{"compound": "B8N3P4As", "space_group": "Pmm2, No. 25", "system": "Ge_{B} center (site 1 of 6), substituted fraction x = 1/32", "method": "CAM-B3LYP", "theoretical largest gap near EF [eV]": 3.488, "theoretical HOMO-LUMO energy gap ΔEHL [eV]": 3.488, "net μ_spin per cell [μ_B]": 1, "largest single-site spin moment (m_max) [μ_B]": 0.194}
{"compound": "Ca4IrO6", "space_group": "R-3c, No. 167", "system": "Zr_{Ca} center (6-fold site), substituted fraction x = 1/16", "method": "LAK", "net μ_spin per cell [μ_B]": 2, "largest single-site spin moment (m_max) [μ_B]": 0.557}
{"compound": "CrAlSe3", "space_group": "Cmc2_1, No. 36", "system": "neutral Cr_{i} center, 30-atom supercell", "method": "r²SCAN+rVV10", "theoretical largest gap near EF [eV]": 0.566, "theoretical HOMO-LUMO energy gap ΔEHL [eV]": 0.000}
{"compound": "CaLaAgTe3", "space_group": "P2_1/m, No. 11", "system": "(1 1 0) facet, thickness t = 7.7 Å", "method": "HLE16", "ionization potential (IP) [eV]": 5.6}